With GGA-PBEsol, we obtain for the (100) face of CaAlSi in I41md, tetragonal (12.6 Å film) a surface energy of 1.0 J/m2.

Calculations on the (100) face of KAgF5 in C2/m, monoclinic (12.7 Å film) with GGA-PBEsol yield a surface energy of 0.1 J/m2.

Calculations on the (11-20) face of SrHfP2 in R3m, rhombohedral (5.7 Å film) with LDA (remark: doubtful: it includes the strain energy of another functional's geometry) yield a surface energy of 1.4 J/m2.

With optB88-vdW, we obtain for the (11-20) face of V2ZnN in R-3m, rhombohedral (8.6 Å film) (remark: doubtful: it includes the strain energy of another functional's geometry) a surface energy of 2.6 J/m2.

With SevenNet-l3i5 (machine-learned potential), we obtain for the (001) face of CoCu2Al8 in C2/m, monoclinic (5.0 Å film) a surface energy of 1.1 J/m2.

Calculations on the (110) face of Ir2ZnAl in Fm-3m, cubic (10.6 Å film) with LDA (remark: doubtful: it includes the strain energy of another functional's geometry) yield a surface energy of 2.5 J/m2.

With SOGGA, we obtain for the (100) face of BaCaGe in Pnma, orthorhombic (17.0 Å film) (remark: doubtful: it includes the strain energy of another functional's geometry) a surface energy of 0.9 J/m2.

With SevenNet-l3i5 (machine-learned potential), we obtain for the (11-20) face of magnesium oxide in P63mc, hexagonal (6.5 Å film) a surface energy of 1.3 J/m2. In experiments on MgO (phase not stated), the surface energy is 1.2 J/m² (single crystal, 77 K, approximate mean effective surface energy to initiate cleavage, pre-cracked and tested at -196 C, double-cantilever beam cleavage).

Calculations on the (010) surface of YSc5P6 in C2/m (5.6 Å film) with GGA-PBEsol yield a surface energy of 1.8 J/m2.

Calculations on the (110) face of ZrRhZnIn in F-43m, cubic (4.6 Å film) with r2SCAN+SOC (remark: doubtful: it includes the strain energy of another functional's geometry) yield a surface energy of 1.4 J/m2.

Calculations on the (100) face of SrMg2PtIn in I4mm, tetragonal (13.1 Å film) with SOGGA (remark: doubtful: it includes the strain energy of another functional's geometry) yield a surface energy of 0.9 J/m2.

Calculations on the (11-20) surface of RbHgTlCl6 in P312 (13.6 Å film) with GGA-PBEsol yield a surface energy of 0.1 J/m2.